compound  space group  theory  remark  formation energy per atom [eV per atom]
Ag4CaBi2  C2/m  r²SCAN  doubtful: it includes the strain energy of another functional's geometry  -0.2
Ti3GeO  Pm-3m  r²SCAN  doubtful  -1.3
Na$_{2}$ScAsSe$_{2}$S$_{2}$  P2/m  HSE06  -  -1.2
CaAs2O4  I4/mmm  SCAN  -  -1.7
Nb$_{4}$B$_{2}$TiSe  P$\bar{6}$m2  MS-PBEl  doubtful: it includes the strain energy of another functional's geometry  -0.4
HfCrIr$_{6}$  P4/mmm  HSE06  doubtful: it includes the strain energy of another functional's geometry  -0.5
Ru$_{3}$Ni$_{2}$Cu  P3m1  r²SCAN  -  0.2
BaSrCa$_{2}$Bi$_{2}$O  I4mm  PBEsol+D3  -  -1.8